DFT results

HSE06 hybrid DFT predicts that Ge$_{3}$P$_{4}$ in #215 (in the Si$_{3}$P$_{4}$ lattice) has a computed band gap of 0.5 eV.

HSE06 hybrid DFT gives tetragonal PbTiO3 in P4mm (+1.5% uniaxial strain along [110]) a computed band gap of 2.9 eV.

HSE06 hybrid DFT predicts that ordered Cu$_{2}$Si$_{0.5}$Ge$_{0.5}$S$_{3}$ in #8 (in the Cu$_{4}$SiGeSe$_{6}$ lattice) has a computed band gap of 0.3 eV.

DFT (PBEsol) predicts that RbPBr6 in C2/m (+3% biaxial strain in the (001) plane) has a computed band gap of 0.2 eV.

BEEF-vdW gives GaB$_{2}$P$_{2}$Sb in #156 a computed band gap of 0.3 eV.

HISS gives In$_{2}$AlN$_{2}$Sb in #156 a computed band gap of 0.0 eV.

HSE06 hybrid DFT gives ordered Pd$_{2}$Ge$_{0.5}$Si$_{0.5}$ in #123 a computed band gap of 0.0 eV.

optB88-vdW predicts that ordered Zr$_{0.5}$Ti$_{0.5}$MoN$_{2}$ in #47 has a computed band gap of 0.0 eV.

DFT-LDA predicts that TiO$_{2}$(B) (uniaxial strain ∥ [001]: +1.5%) has a computed band gap of 2.7 eV. Experimentally, TiO2 (TiO2 (B), C2/m) has a band gap of 3.0 eV (n-type).

evGW0@PBEsol gives NaBiHf2O6 in Imm2 (-2% uniaxial strain along [001]) a computed band gap of 4.2 eV.

DFT-LDA predicts that ordered Ti$_{0.5}$Zr$_{0.5}$Cu in #99 has a computed band gap of 0.0 eV.

HISS predicts that RuAg$_{3}$ in #187 has a computed band gap of 0.0 eV.

HISS gives NaGeSb in #186 a computed band gap of 0.7 eV.

HSE06 hybrid DFT gives MgAgAs in #129 (in the MgAgSb lattice) a computed band gap of 0.0 eV.

GW (G0W0@HSE06) gives NaLiTeO$_{4}$ in #82 (uniaxial strain ∥ [110]: +0.8%) a computed band gap of 6.9 eV.

MS-B86bl gives ordered PbS$_{0.25}$Se$_{0.25}$Te$_{0.5}$ in #25 a computed band gap of 0.5 eV.